| Crystal | Case | Theory | Remark | Result |
|---|---|---|---|---|
| clean Ru(10-10) | recoil ejection of Ru from the surface, outward normal kick, outermost Ru site with 8 Ru-Ru bonds to the surface, 0.92 nm² surface cell at 0 K | r²SCAN+rVV10 on r²SCAN geometries | the same calculation in r2SCAN missed its lab check on differences between elements' cohesive energies; r2SCAN probably overstates the slab's magnetism | frozen-atom removal energy (to take neutral Ru far away with every atom frozen) 8.08 eV |
| GaAs(100)-(2×2), ending in As-S pairs | recoil ejection of As from the surface, kick along the outward normal to the As atom, which has 2 As-Ga and 1 As-S bonds to the surface and is outermost, 1.28 nm² cell at 0 K | PBEsol on r²SCAN geometries | not checked against measurements | frozen-atom removal energy (to take neutral As far away with every atom frozen) 5.43 eV |
| bare rutile SnO2(110) | recoil ejection of O from the surface, kick 25° from the outward normal at a random open azimuth to the O atom, which has 2 O-Sn bonds to the surface and is outermost, 1.29 nm² cell at 0 K | PBEsol on r²SCAN geometries | not checked against measurements; not converged with the k-mesh | frozen-atom removal energy (to take neutral O far away with every atom frozen) 5.63 eV |
| initially bare Cu(100), then modified (added Cl: 1.0 per nm²) | recoil ejection of CuCl from the surface, kick along the outward normal to the group CuCl as a whole with ligands that it shared with its neighbours, which has 8 Cu-Cu and 3 Cl-Cu bonds to the surface and whose Cu lies 1.67 Å below the highest atom, 1.01 nm² cell at 0 K | r²SCAN+rVV10 on r²SCAN geometries | the same calculation in r2SCAN missed its lab check on differences between elements' cohesive energies | frozen-atom removal energy (to take neutral CuCl far away with every atom frozen) 5.52 eV |